First-principles data

ZrCa3O5 [Cmc2_1, no. 36] was studied in r2SCAN meta-GGA, where its E_f equals -3.40 eV per atom. Within r2SCAN meta-GGA, ThCuAsSe [P21/c] is found to have an E_f of -1.21 eV per atom. BaYO4B [Pnma, no. 62] was studied in HSE06 hybrid DFT, where its E_f equals -3.16 eV per atom. Within r²SCAN+U, ScCoNiF7 [C222_1, no. 20] is found to have an E_f of -3.07 eV per atom. HfInAg3O5 [Cm, no. 8] was studied in r2SCAN meta-GGA, where its E_f equals -1.57 eV per atom. Bi4O5S [Aea2] was studied in r²SCAN+rVV10, where its E_f equals -1.19 eV per atom. Within r2SCAN meta-GGA, Sc2MoN4 [P21212] is found to have an E_f of -1.34 eV per atom. Mo4C [Pmn2_1, no. 31] was studied in r2SCAN meta-GGA, where its E_f equals 0.00 eV per atom. La3Zr5Ta2 [Pmc21] was studied in r2SCAN meta-GGA, where its E_f equals 0.07 eV per atom. LaAlSiS5 [Pna21] was studied in r²SCAN+rVV10, where its E_f equals -1.48 eV per atom. Within r2SCAN meta-GGA, Be3Cu2CoFe [I4mm, no. 107] is found to have an E_f of -0.10 eV per atom. OsW3C4 [P-6m2, no. 187] was studied in r2SCAN meta-GGA, where its E_f equals 0.03 eV per atom.